First-principles data

GeSiCSn (R3m), (11-20) surface, 7.5 Å film by PBEsol -> surface energy per unit area 1.19 J m⁻²
Hf4CN3 (R-3m, rhombohedral), neutral vacancy on the N sublattice (VN) (site 1 of 2), 32-atom cell, from the pure elements by PET-OMAD-S (machine-learned potential) -> formation energy 3.63 eV
Sn2S3Se (Cm) by r²SCAN+D3(BJ) -> heat of formation -0.54 eV/atom
Al3InN2P2 (R3m, rhombohedral) by SevenNet-l3i5 (machine-learned potential) -> incompressibility 89 GPa
TcNi3 (Pm-3m) by r2SCAN -> DOS near EF (about ±0.4 eV) 0.851 states/eV per atom, degree of spin polarisation around EF 1.27 %, maximum atom-resolved spin moment 1.809 μB
ScCu3In2O6 (C2/m, monoclinic), (010) facet, 14.8 Å film by PBE+U -> conduction band minimum below the vacuum level 3.61 eV
Ga3Al2P2As3 (Imm2, orthorhombic), (100) facet, 4.0 Å film by HSE06@PBE -> calculated band-gap energy 2.57 eV
FeCoB (Ima2, orthorhombic) by PBEsol -> mean atomic volume 8.6 Å3/atom